BaSn2Te3 (space group P-3m1) by r²SCAN+rVV10 → volume 35.6 Å³ per atom
CsHg2F6 (space group Fm-3m) by r2SCAN meta-GGA → volume 19.3 Å³ per atom
ordered Hg0.5Cd0.5Te (space group R3m) by r2SCAN meta-GGA → volume 35.5 Å³ per atom
Na4Li2GeSbS2 (space group I4/mmm) by vdW-DF3-opt2 → volume 20.6 Å³ per atom
ScIrSe3 (space group Pnma) by r2SCAN meta-GGA → volume 20.1 Å³ per atom
K2Mo3ReO12 (space group Fmmm) by r2SCAN meta-GGA → volume 12.6 Å³ per atom
Ta9Nb4O10 (space group P4/mmm) by r2SCAN meta-GGA → volume 13.1 Å³ per atom
CdSn2TeO8 (space group C2/m) by r2SCAN meta-GGA → volume 12.4 Å³ per atom